First-principles data

- Pt₇ZnSi₂ [I4/mmm, No. 139]: HSE06 hybrid DFT calculated E_gap 0.00 eV
- orthorhombic perovskite MgTiO3 [Pnma]: optPBE-vdW (remark: doubtful: it includes the strain energy of another functional's geometry) formation energy from the elements -3.14 eV per atom; vs experiment: MgTiO3 (geikelite, R-3): formation enthalpy -1572.8 kJ/mol, or -3.2602 eV/atom (298.15 K)
- Cd₃Zn₃S₄Se₂ [P4̄m2, No. 115], P_{Se}, 1 in 4: DFT (PBEsol) (remark: doubtful) total spin moment ms of the cell 0.093 Bohr magnetons, largest local spin magnetic moment μ_spin 0.019 Bohr magnetons
- MnFeAu₄Pd₃ [Cm, No. 8]: PET-OMat-S (machine-learned potential) bulk modulus B 138 GPa